DFT results

Au10LaCa (space group Pmmm, No. 47) by r²SCAN -> interband ε2 at 3 eV 7.7, interband ε2 at 5 eV 5.7
Ga2CuIr4Ni (space group P4/mmm, No. 123) by r²SCAN -> n(Ni 3d) per atom summed over filled states 8.6, occupied Ni 3d band centre relative to EF -2.65 eV, n(Ir 5d) per atom summed over filled states 8.1, occupied Ir 5d band centre relative to EF -3.00 eV, n(Cu 3d) per atom summed over filled states 9.7, occupied Cu 3d band centre relative to EF -2.64 eV
Zr2MnNa2S6 (space group C2/m, No. 12) by r2SCAN shifted to the HSE06 gap -> calculated absorption onset energy minus bandgap 0.17 eV, direct optical absorption onset E_onset at 10 μm⁻¹ 2.55 eV, direct optical absorption coefficient α at λ = 589 nm 0.11 per μm, η_max of an ideal 0.5 μm thick solar cell (direct transitions only) 17.4 %
Ta4Nb4W (space group I4/mmm) by r²SCAN -> intraband plasma frequency 6.48 eV, root-mean-square Fermi velocity 5.10 ×10⁵ m/s, λ × ρ0 6.30 ×10⁻¹⁶ Ω m², minimum unscreened plasma frequency 5.66 eV, maximum plasma energy ħω_p 7.87 eV, resistivity scaling figure of merit ρλ for the best axis 4.22 ×10⁻¹⁶ Ω m²